First-principles data

We ran r²SCAN+rVV10 on a loss peak (mostly the O-H stretch of hydrogen-bonded OH bonded to Si; the higher in wavenumber of 2 such) in the infrared difference spectrum (after less before, reacting groups only, field normal to the surface, 20 cm-1 line width) of the step Sn-O-H* + HfCl4 → Sn-O-HfCl3* + HCl (earlier: SnCl4 binds at O-H and loses Cl as HCl, then H2O replaces the grafted group's Cl with OH, releasing HCl (three times)) on OH-terminated α-cristobalite SiO2(101) with 4.9 single Si-OH groups per nm² (lateral cell size 1.6 nm²) (remark: not checked against measurements; the product may have lower forms) and found that its decrease in IR intensity per cell (single-line equivalent, matched by peak height) is 300 km/mol.
We ran r²SCAN on the Cu–vacancy pair moving on the Zn sublattice in zinc-blende ZnS (path: the lowest for long-range travel, charge -3) (remark: the pair may not be bound; a rival form or path lies close; not checked against measurements) and found that its migration barrier at a hydrostatic volumetric strain of -1.5% is 1.181 eV, its migration barrier at a hydrostatic volumetric strain of +1.5% is 1.197 eV, its activation energy for migration in the most favorable orientation, (001) biaxial strain of -2% is 1.033 eV, its activation energy for migration in the most favorable orientation, (001) biaxial strain of +2% is 1.099 eV, its lowest migration barrier over all orientations with uniaxial stress along [110] giving -1% strain is 1.136 eV and its lowest migration barrier over all orientations with uniaxial stress along [110] giving +1% strain is 1.172 eV.
When the reaction Al(C2H5)3Cl* → Al(C2H5)2Cl* + C2H5* on Al/Ru-terminated RuAl(110) is calculated with rev-vdW-DF2 (remark: this method missed its lab check; a bond is so stretched that an adsorbate may be little more than its pieces), the ETS − EIS, with the adsorbed reactant as initial state is 0.42 eV.
We ran harmonic transition-state theory on RPBE//rev-vdW-DF2 on the reaction Ta(CH3O)5(NH)* → Ta(CH3OH)(CH3O)4N* on N-terminated ε-TaN(10-11) and found that its log10 of the rate constant of the forward reaction in s⁻¹ at 200 °C is 2.5, its log10 of the rate constant of the forward reaction in s⁻¹ at 300 °C is 4.4, its log10 of the rate constant of the forward reaction in s⁻¹ at 400 °C is 5.7 and its log10 of the reverse rate coefficient in s⁻¹ at 300 °C is 10.5.
We ran r²SCAN+rVV10 on a freestanding (111)-oriented ZrO2 thin film 6 cation layers thick, cut from the ferroelectric orthorhombic Pca2_1 phase (polar axis c, with 1 × (OH⁻ added on the positive face and H⁺ added on the negative face), doped with 2 N for O and 1 O vacancy per 46 Å² cell, dopants in the outermost cation layer at the polarization's positive face) (remark: not checked against measurements; includes a lasting rearrangement of the host) and found that its ⟨N_cat⟩ of N is 4, its average nearest-neighbor bond length of N is 2.130 Å, its average q_Bader(N) is -1.66 e, its mean number of cations bound to NH is 3, its mean bond length of NH is 2.31 Å and its mean Bader charge of NH is -1.26 e.
We ran r²SCAN ΔSCF on r²SCAN+rVV10 geometries on a Si atom (bonded to 3 H and N; one of 2 alike) of intact adsorbed trisilylamine on HfO2(-111) (monoclinic, clean surface) (surface concentration Γ = 0.76 nm⁻²) (remark: its lab check passed, but had no case like this; at best metastable, as a reacted form is lower) and found that its Si 2p3/2 BE (vs. E_vac of the adsorbate-free surface, one-point calibration to experiment) is 106.46 eV.
When initially bare 4H-SiC(11-20), after adsorbing 1.9 Br per nm² (1.07 nm² cell) is calculated with r²SCAN+rVV10 (remark: this method missed its lab check on level shifts), the valence band maximum of the slab's upper half relative to vacuum is -5.64 eV and the local LUMO energy in the slab's upper half (vacuum level as zero) is -4.62 eV.
We ran r²SCAN on Al on Y's site next to Ge on Y's site in cubic Y2O3 in Ia-3 (charge -1, C1 symmetry, local vibrational mode: the 3rd highest of 3 found about its light atoms, mostly of atoms other than the defect's Al) (remark: its lab check passed, but had no case like this; may lie within the host's longitudinal optical band) and found that its harmonic frequency ω is 631 cm-1.